Simulation summary

At the r2SCAN level, Dy2Zn(SO4)2(TeO3)2 (P-1) shows a per-atom electron population of the occupied Te(5p) states of 1.9, a tellurium 5p band centre (filled states only, valence band top at zero) of -3.87 eV, a per-atom electron population of the occupied S(3p) states of 1.2, a sulfur 3p band centre (filled states only, valence band top at zero) of -6.61 eV, a per-atom electron population of the occupied O(2p) states of 4.9 and an oxygen 2p band centre (filled states only, valence band top at zero) of -2.87 eV.
At the r2SCAN level, Y3Ni7Pd2 (R-3m) shows a per-atom electron population of the occupied Y(4d) states of 2.2, an occupied Y 4d band centre relative to EF of -2.66 eV, a per-atom electron population of the occupied Ni(3d) states of 8.9, an occupied Ni 3d band centre relative to EF of -1.82 eV, a per-atom electron population of the occupied Pd(4d) states of 9.3 and an occupied Pd 4d band centre relative to EF of -3.36 eV.
According to r2SCAN, LaTiN2 (P4/nmm) has a per-atom electron population of the occupied N(2p) states of 4.1 and an occupied N 2p band centre relative to EF of -4.36 eV.
According to r2SCAN+U, NiV2(NH3)2O6 (Pnma) has a per-atom electron population of the occupied N(2p) states of 4.3, a nitrogen 2p band centre (filled states only, valence band top at zero) of -5.19 eV, a per-atom electron population of the occupied H(1s) states of 0.4 and a hydrogen 1s band centre (filled states only, valence band top at zero) of -6.50 eV.